Simulation summary

PBEsol gives C8O4S2 (Pnnm, orthorhombic) (cell parameters taken from C8O4Se2) (remark: doubtful) a hole mass (harmonic mean over directions) of 2.454 m_e.
rVV10 predicts that C4H4Cl2 (P-1, triclinic) (external pressure of 3 GPa) (remark: doubtful) has a hole mass (harmonic mean over directions) of 1.871 m_e.
WC predicts that Na2Se2Sr (P-3m1, trigonal) ((11-20) biaxial strain, ε = +2%) has a hole mass (harmonic mean over directions) of 0.602 m_e.
r2SCAN+D3(BJ) predicts that C18H12N4 (P-1, triclinic) (external pressure of 0.5 GPa) (remark: doubtful) has a hole mass (harmonic mean over directions) of 0.687 m_e.
r2SCAN+D3(BJ) gives β-PbO (Pbcm) (at 1 GPa) (remark: doubtful) a hole mass (harmonic mean over directions) of 2.117 m_e.
mBEEF gives AuH2Li (R-3m, rhombohedral) a hole mass (harmonic mean over directions) of 0.126 m_e.
PBEsol predicts that Hg2Mg3SeTe4 (R3m, rhombohedral) ((0001) biaxial strain, ε = -2%) has a hole mass (harmonic mean over directions) of 0.156 m_e, an energy relative to the unstrained cell of 5.966 meV/atom and a mean in-plane stress, positive in tension of -1.476 GPa.
PBEsol predicts that MgO2Zn (Cm, monoclinic) ((001) biaxial strain, ε = -1.6%) (remark: doubtful) has a hole mass (harmonic mean over directions) of 0.955 m_e.
rVV10 predicts that C6H12N2O8 (P-1) (remark: doubtful) has a hole mass (harmonic mean over directions) of 3.118 m_e.
PBEsol gives GeO8Si2Sn (P3, trigonal) a hole mass (harmonic mean over directions) of 2.517 m_e.
LDA predicts that LiS (I4/mmm, tetragonal) has a hole mass (harmonic mean over directions) of 0.775 m_e.
HSE06 gives Bi2CaO6Ti (R3, rhombohedral) (external pressure of 8 GPa) (remark: doubtful) a hole mass (harmonic mean over directions) of 1.653 m_e.